When the (110) surface of InLa3Ge (Fmmm, orthorhombic) (11.6 Å film) is calculated with r2SCAN, the mean nearest-neighbour (NN) spacing is 3.016 angstrom, the vertical distance between the film's topmost and bottommost nuclei is 10.82 angstrom and the minimum atomic pair distance r_min is 2.848 angstrom.
We ran r2SCAN on the (100) surface of Hf3CSb (Cmcm, orthorhombic) (3.5 Å film) and found that its mean nearest-neighbour (NN) spacing is 2.295 angstrom, its vertical distance between the film's topmost and bottommost nuclei is 2.472 angstrom and its minimum atomic pair distance r_min is 2.072 angstrom.
When the (100) surface of NiV8 (I4/mmm, tetragonal) (13.0 Å film) is calculated with PBEsol, the mean nearest-neighbour (NN) spacing is 2.498 angstrom, the vertical distance between the film's topmost and bottommost nuclei is 11.45 angstrom and the minimum atomic pair distance r_min is 2.435 angstrom.
We ran PBEsol on the (010) surface of SnAg2Se3 (Fdd2, orthorhombic) (12.8 Å film) and found that its mean nearest-neighbour (NN) spacing is 2.544 angstrom, its vertical distance between the film's topmost and bottommost nuclei is 11.26 angstrom and its minimum atomic pair distance r_min is 2.505 angstrom.
We ran PBEsol on the (10-10) surface of Ga3FeMg2 (P63/mmc, hexagonal) (13.5 Å film) and found that its mean nearest-neighbour (NN) spacing is 2.614 angstrom, its vertical distance between the film's topmost and bottommost nuclei is 12.17 angstrom and its minimum atomic pair distance r_min is 2.500 angstrom.
We ran PBEsol on the (100) surface of Ni4Pt7 (P-1, triclinic) (4.5 Å film) and found that its mean nearest-neighbour (NN) spacing is 2.411 angstrom, its vertical distance between the film's topmost and bottommost nuclei is 3.153 angstrom and its minimum atomic pair distance r_min is 2.331 angstrom.
We ran PBEsol on the (110) surface of PdPt4Fe (P4/mmm, tetragonal) (3.9 Å film) and found that its mean nearest-neighbour (NN) spacing is 2.618 angstrom, its vertical distance between the film's topmost and bottommost nuclei is 1.949 angstrom and its minimum atomic pair distance r_min is 2.566 angstrom.
When the (100) surface of CdNaPS4 (I-4, tetragonal) (9.6 Å film) is calculated with PBEsol, the mean nearest-neighbour (NN) spacing is 2.202 angstrom, the vertical distance between the film's topmost and bottommost nuclei is 8.633 angstrom and the minimum atomic pair distance r_min is 1.975 angstrom.
We ran r2SCAN on the (110) surface of HfZrSi2 (P4/mmm) (5.3 Å film) and found that its mean nearest-neighbour (NN) spacing is 2.704 angstrom, its vertical distance between the film's topmost and bottommost nuclei is 3.123 angstrom and its minimum atomic pair distance r_min is 2.700 angstrom.
We ran r2SCAN on the (100) surface of ZnIr3 (I4/mmm, tetragonal) (9.6 Å film) and found that its mean nearest-neighbour (NN) spacing is 2.638 angstrom, its vertical distance between the film's topmost and bottommost nuclei is 7.900 angstrom and its minimum atomic pair distance r_min is 2.597 angstrom.
We ran HSE06 on the (110) surface of ordered AlP0.5Sb0.5 (Pmc21, orthorhombic) (10.6 Å film) and found that its mean nearest-neighbour (NN) spacing is 2.409 angstrom, its vertical distance between the film's topmost and bottommost nuclei is 9.113 angstrom and its minimum atomic pair distance r_min is 2.256 angstrom.
When a sheet of AgCrP2S6 (P2/c) (1 layer) is calculated with r²SCAN+rVV10 (remark: not the ground state), the mean nearest-neighbour (NN) spacing is 2.126 angstrom, the thickness t measured between outermost atomic centres is 3.742 angstrom, the a is 5.927 angstrom and the cell parameter along the b axis is 10.54 angstrom.
We ran PBEsol on the (111) surface of Ga2Ti6C (Fm-3m, cubic) (9.4 Å film) and found that its mean nearest-neighbour (NN) spacing is 2.229 angstrom, its vertical distance between the film's topmost and bottommost nuclei is 7.123 angstrom and its minimum atomic pair distance r_min is 2.033 angstrom.
When Au10PdCu (C2/m, monoclinic) is calculated with PBEsol (remark: doubtful: the k-mesh, or the interpolation on it, may be too coarse), the mean nearest-neighbour (NN) spacing is 2.804 angstrom, the a is 7.989 angstrom, the cell parameter along the b axis is 7.946 angstrom, the unit-cell edge length c is 6.472 angstrom and the lattice parameter β (conventional cell) is 107.6 deg.
We ran PBEsol on a thin (100)-oriented layer of NiFeCaAs2 (about 8 Å thick, with Sb for the outermost As) and found that its mean nearest-neighbour (NN) spacing is 2.433 angstrom, its thickness t measured between outermost atomic centres is 7.105 angstrom and its shortest interatomic distance between a substituted site and the remainder of the film is 2.491 angstrom.
We ran r2SCAN on the (010) surface of CaPtAl (Pbcm) (7.5 Å film) and found that its mean nearest-neighbour (NN) spacing is 2.623 angstrom, its vertical distance between the film's topmost and bottommost nuclei is 6.540 angstrom and its minimum atomic pair distance r_min is 2.423 angstrom.
We ran PBEsol on the (11-20) surface of NiPtCoFe (R3m, rhombohedral) (7.8 Å film) and found that its mean nearest-neighbour (NN) spacing is 2.401 angstrom, its vertical distance between the film's topmost and bottommost nuclei is 6.736 angstrom and its minimum atomic pair distance r_min is 2.285 angstrom.
When the (11-20) surface of TlLuS2 (R-3m, rhombohedral) (7.7 Å film) is calculated with HSE06, the mean nearest-neighbour (NN) spacing is 2.709 angstrom, the vertical distance between the film's topmost and bottommost nuclei is 6.038 angstrom and the minimum atomic pair distance r_min is 2.534 angstrom.
When the (101) surface of Al2Pt3Nb (P4/mmm, tetragonal) (10.9 Å film) is calculated with r2SCAN, the mean nearest-neighbour (NN) spacing is 2.582 angstrom, the vertical distance between the film's topmost and bottommost nuclei is 10.47 angstrom and the minimum atomic pair distance r_min is 2.500 angstrom.
We ran r2SCAN on the (100) surface of Rh3RuHf4 (I4/mmm, tetragonal) (4.5 Å film) and found that its mean nearest-neighbour (NN) spacing is 2.652 angstrom, its vertical distance between the film's topmost and bottommost nuclei is 2.276 angstrom and its minimum atomic pair distance r_min is 2.626 angstrom.
We ran HSE06 on the (010) surface of Ti2HfSiO8 (Cmm2, orthorhombic) (9.7 Å film) and found that its mean nearest-neighbour (NN) spacing is 1.843 angstrom, its vertical distance between the film's topmost and bottommost nuclei is 8.782 angstrom and its minimum atomic pair distance r_min is 1.739 angstrom.
When the (001) surface of CuPd2 (I4/mmm, tetragonal) (11.0 Å film) is calculated with r2SCAN, the mean nearest-neighbour (NN) spacing is 2.606 angstrom, the vertical distance between the film's topmost and bottommost nuclei is 9.040 angstrom and the minimum atomic pair distance r_min is 2.598 angstrom.
When the (110) surface of Zr2N2O (C2/m) (11.7 Å film) is calculated with HSE06, the mean nearest-neighbour (NN) spacing is 2.018 angstrom, the vertical distance between the film's topmost and bottommost nuclei is 11.15 angstrom and the minimum atomic pair distance r_min is 1.903 angstrom.
When the (110) surface of Pt3V2 (I4/mmm, tetragonal) (3.8 Å film) is calculated with r2SCAN, the mean nearest-neighbour (NN) spacing is 2.520 angstrom, the vertical distance between the film's topmost and bottommost nuclei is 1.910 angstrom and the minimum atomic pair distance r_min is 2.500 angstrom.
When the (010) surface of AlY2 (Pnma, orthorhombic) (5.1 Å film) is calculated with r2SCAN, the mean nearest-neighbour (NN) spacing is 3.095 angstrom, the vertical distance between the film's topmost and bottommost nuclei is 3.185 angstrom and the minimum atomic pair distance r_min is 3.060 angstrom.
When a (001) film of Ti4Nb2Mo (about 12 Å thick ({11-20} on the underlying hexagonal axes), with Ta for the outermost Nb) is calculated with PBEsol, the mean nearest-neighbour (NN) spacing is 2.619 angstrom, the thickness t measured between outermost atomic centres is 10.69 angstrom and the shortest interatomic distance between a substituted site and the remainder of the film is 2.552 angstrom.
We ran r2SCAN on the (11-20) surface of La2NiCuO6 (R-3) (10.9 Å film) and found that its mean nearest-neighbour (NN) spacing is 1.980 angstrom, its vertical distance between the film's topmost and bottommost nuclei is 10.17 angstrom and its minimum atomic pair distance r_min is 1.806 angstrom.
When the (100) surface of BaIrGe (P4/nmm) (10.5 Å film) is calculated with r2SCAN, the mean nearest-neighbour (NN) spacing is 2.674 angstrom, the vertical distance between the film's topmost and bottommost nuclei is 9.730 angstrom and the minimum atomic pair distance r_min is 2.415 angstrom.
When the (010) surface of Ta2Mo2C3 (C2/m) (6.2 Å film) is calculated with r2SCAN, the mean nearest-neighbour (NN) spacing is 2.064 angstrom, the vertical distance between the film's topmost and bottommost nuclei is 4.727 angstrom and the minimum atomic pair distance r_min is 1.997 angstrom.
When a thin (10-10)-oriented layer of Ag6LaBa2 (about 7 Å thick ({11-20} on the underlying hexagonal axes), with Hg for the outermost Ag) is calculated with PBEsol, the mean nearest-neighbour (NN) spacing is 2.992 angstrom, the thickness t measured between outermost atomic centres is 4.923 angstrom and the shortest interatomic distance between a substituted site and the remainder of the film is 2.822 angstrom.
We ran r2SCAN on the (11-20) surface of Sn2Pd4ScMg (R-3m, rhombohedral) (9.1 Å film) and found that its mean nearest-neighbour (NN) spacing is 2.719 angstrom, its vertical distance between the film's topmost and bottommost nuclei is 7.122 angstrom and its minimum atomic pair distance r_min is 2.663 angstrom.
When the (010) surface of Ir2CaB2 (Fddd, orthorhombic) (4.6 Å film) is calculated with r2SCAN, the mean nearest-neighbour (NN) spacing is 2.143 angstrom, the vertical distance between the film's topmost and bottommost nuclei is 3.012 angstrom and the minimum atomic pair distance r_min is 1.951 angstrom.